Crystal	System	Method	Remark	Minimum eigenvalue of the total (electronic + ionic) dielectric tensor	Intermediate principal static dielectric constant	Static dielectric constant εs (largest principal component)
(Y, Al) co-substituted perovskite SrTiO3 (2 Y on Sr sites and 2 Al on Ti sites per 8 formula units)	constant-strain, single-domain values at 0 K for one stress-free quasirandom P1 structure, pseudocubic axes ordered a ≤ b ≤ c	DFT-PBEsol	the same calculation in r2SCAN+rVV10 missed its lab check; the cell is polar, so this may be a frozen ferroelectric's response; omits the quantum motion that keeps real SrTiO3 non-polar	59.3	85.6	105
rutile-phase TiO2 doped substitutionally with 2 In in place of Ti and interstitially with 2 H per 8 formula units	lowest arrangement found, stress-free, space group Ima2, the ideal rutile cell's axes a ≤ b, single domain at 0 K and fixed strain	r2SCAN+rVV10 with PBEsol's Born charges and ε∞	this method missed its lab check; undoped rutile TiO2 comes out much too soft	22.8	42.1	60.3